Calculated properties

DFT-HSE06 predicts that CaNi5Al7 (C2, monoclinic) has a density of states within about 0.4 eV of the Fermi level of 0.328 states/eV per atom.
DFT (LDA) predicts that WCo (P63/mmc) has a density of states within about 0.4 eV of the Fermi level of 0.950 states/eV per atom.
BLYP predicts that a neutral Rh-on-Hf antisite in HfRhNiSn (F-43m, cubic) (32 atoms per supercell) has a density of states within about 0.4 eV of the Fermi level of 0.696 states/eV per atom.
DFT-r2SCAN gives Ba5SrLa2In8 (I4/mmm, tetragonal) a density of states within about 0.4 eV of the Fermi level of 0.631 states/eV per atom.